Simulation summary

crystal & symmetry & system & measured & method & remark & result \\
\hline
InAuNiSn & P3m1, #156 & - & - & DFT (LDA) & - & E_form -0.26 eV per atom \\
RuRh3 & P-6m2 & - & Rh0.75Ru0.25 (alloy, Fm-3m): Debye temperature = 396.9 K (calorimetric, from 1.4 to 4.2 K data, low-temperature specific heat) & SevenNet-0 (machine-learned potential) & - & elastic stiffness coefficient c44 50.59 GPa; Poisson's ratio (Hill) 0.401; vL (polycrystal) 5.244 km/s; transverse acoustic velocity vT in polycrystalline form 2.131 km/s; elastic Debye temperature θD 296.2 K \\
AgAlTe2 (silver aluminum ditelluride) & R-3m, #166 & - & - & MACE-MPA-0 (machine-learned potential) & - & lowest zone-center optical phonon frequency (negative if imaginary) 49.51 cm-1 \\
CsCaP & P4/nmm, #129 & -1% biaxial strain in the (001) plane & - & DFT (r2SCAN) & - & lattice parameter a 5.032 Å; unit-cell parameter c 8.172 Å; ρ 3.274 g/cc; ⟨dNN⟩ 3.157 Å; shortest center-to-vertex distance in the P coordination polyhedron 2.891 Å; maximum distance from P to its first-shell neighbors 2.891 Å \\
SrCa3Te2S2 & Cmmm, #65 & +1.5% biaxial strain in the (001) plane, other dimensions held & - & PET-MAD-S 1.6 (machine-learned potential) & - & strain energy per atom 4.402 meV per atom; average of the two in-plane principal stresses (tension taken as positive) 1.551 GPa \\
Mg3Ti2Ru & P4/mmm, #123 & - & - & r²SCAN+SOC & - & cell volume per atom 18.5 Å³/atom \\
Ta2Ti3C2N3 & P-6m2, #187 & - & - & MACE-MPA-0 (machine-learned potential) & - & cell volume per atom 10.6 Å³/atom \\
HfVO4 & I41md & - & - & AM05 & doubtful: it includes the strain energy of another functional's geometry & enthalpy of mixing ΔH_mix from the P42/mnm end members VO2 and HfO2 68.27 meV per atom \\